We ran DFT-r2SCAN on an In atom (bonded to 6 O at 2.14 to 2.32 Å) in amorphous InGaZnO4 of low density (5.53 g/cm³) (defect-free, quenched sample 7) (remark: such values missed their lab check, which had only other elements; a learned potential made the glass; the sign means little, as η is near 1) and found that its ¹¹⁵In nuclear quadrupole coupling constant (C_Q) is 149 MHz and its asymmetry parameter η of the electric field gradient tensor is 0.93.
We ran r2SCAN+rVV10 on the reaction O-H* + Ru(tmm)(CO)3 → O-Ru(CO)3(tmm·H)* (Ru(tmm)(CO)3 = tricarbonyl(trimethylenemethane)ruthenium) at a full inhibitor layer of methanesulfonic acid (bound by MeSO3H + OH* → CH3SO3* + H2O; 0.7 per nm²) on methylated a-SiO2 representing SiOCH, with surface densities of 2.8 nm⁻² for Si-CH3 and 1.4 nm⁻² for OH (1.45 nm² surface unit cell) (remark: one patch of a glass that a learned potential made; the slab may have a lower form) and found that its reacting H-C distance at the transition state is 1.55 angstrom, its reacting Ru-O distance at the transition state is 2.39 angstrom, its reacting O-H distance at the transition state is 1.13 angstrom and its reacting Ru-C distance at the transition state is 3.25 angstrom.